HSE06 on r2SCAN geometries predicts that an O atom (bonded to 1 In and 2 Ga; 3.65 Å from the defect) at interstitial H (charge -1; as H on metal; nearest metals In at 1.8 Å, In at 1.9 Å, In at 2.6 Å, Zn at 3.2 Å and In at 3.6 Å) in amorphous InGaZnO4 quenched at 270 K/ps (remark: such values missed their lab check; a learned potential made the glass; usually not the lowest form at this charge) has a quadrupole coupling C_Q of ¹⁷O of 5.49 MHz.